Simulation summary

Within r2SCAN+rVV10, tetragonal (P42/nmc) HfO2 with Ti on 18.8% of the cation sites (stress-free, one quasi-random Hf26Ti6O64 cell) (remark: the tetragonal cell is distorted, and is tetragonal only on average; the cell is held, and may deform if free) is found to have an effective polar-mode frequency of 211 cm⁻¹.
A C atom (in C2H6AlO3; bonded to 3 H and Al) of the adsorbed product of the step O-AlMe2* + O3 → O-AlMe(OOOMe)* (earlier: AlMe3 monomer binds at O-H and loses Me as CH4) on hydroxylated α-Al$_2$O$_3$(0001) (15.3 bridging OH/nm²) (surface concentration Γ = 0.73 nm⁻²) was studied in PBEsol ΔSCF on r2SCAN+rVV10 geometries (remark: its lab check passed, but had no case like this; the product may have lower forms), where its C 1s BE (vs. E$_{vac}$ of the adsorbate-free surface, one-point calibration to experiment) equals 287.27 eV.
Within LAK on r2SCAN geometries, a Zn atom (bonded to 5 O; 3.59 Å from the defect) at interstitial H (charge -1; as H on metal; nearest metals In at 1.8 Å, In at 2.8 Å, Zn at 3.1 Å, Ga at 3.1 Å and Zn at 3.3 Å) in amorphous InGaZnO4 (cooled at 270 K/ps) (remark: such values missed their lab check; a learned potential made the glass; usually not the lowest form at this charge) is found to have a C_Q(⁶⁷Zn) of 25.4 MHz.
the aqueous reaction HCl + Si(OH)3(OSiH3) → SiH3(OH) + SiCl(OH)3 (undissociated molecules at 1 mol/L in pure water, no explicit solvent) was studied in ωB97M-V/SMD//B3LYP-D4 (remark: checked against only a few measurements), where its change in Gibbs energy on reaction at 25 °C equals 14.4 kJ/mol and its ΔE$_{rxn}$ (electronic) equals 15.2 kJ/mol.
Within rev-vdW-DF2, Ir(111) with O at the transition state for inward diffusion (most weakly bound O adatom at a coverage of 10.3 atoms/nm² (6 per cell), the rest remaining adsorbed, between its most stable surface site and its most stable subsurface site within 2.15 Å of the surface) (remark: the saddle leads to a state with a displaced host atom) is found to have a largest atomic displacement in the host lattice caused by all the cell's oxygen atoms together of 1.55 Å and an E$_{strain}$ of the host lattice (whole cell, due to all O atoms) of 3.75 eV.
An H atom (neighbours Ga at 1.66 Å (which has 4 O), Ga at 1.75 Å (4 O); nearest O at 2.35 and 2.40 Å) at an O vacancy holding one H (charge -1; as H on metal; the missing O was bonded to 1 In, 2 Ga and 1 Zn; nearest metals Ga at 1.8 Å, In at 2.0 Å, In at 2.2 Å, Zn at 2.5 Å and In at 3.2 Å) in amorphous In-Ga-Zn oxide (In:Ga:Zn = 1:2:1) was studied in LAK on r2SCAN geometries (remark: such values missed their lab check, which had only other elements; a learned potential made the glass; the structure isn't a minimum in HSE06; metals trap two of the electrons, and in HSE06 such forms are almost never as stable as charge +1), where its ²H quadrupole coupling constant C_Q equals 0.092 MHz and its quadrupolar asymmetry parameter η$_Q$ equals 0.12.
LaOsGe$_3$ (space group No. 107) (at the r2SCAN equilibrium geometry) was studied in r2SCAN with spin–orbit coupling, where its G/A (ballistic) across (001) equals 0.462 ×10¹⁵ S/m², its G/A (ballistic) across (100) equals 0.302 ×10¹⁵ S/m², its G/A (ballistic) across (110) equals 0.294 ×10¹⁵ S/m², its G/A (ballistic) across (101) equals 0.345 ×10¹⁵ S/m² and its G/A (ballistic) across (111) equals 0.320 ×10¹⁵ S/m².
Within scalar-relativistic LDA, the Zr + Ru system (two neutral atoms in free space) (lowest-energy state found, classical scattering from the repulsive branch, as a function of c.m. collision energy) (remark: not checked against measurements) is found to have a momentum-transfer cross section at 100 eV of 4.29 Å², a momentum-transfer cross section at 300 eV of 2.94 Å², a momentum-transfer cross section at 1000 eV of 1.73 Å² and a momentum-transfer cross section at 3000 eV of 0.913 Å².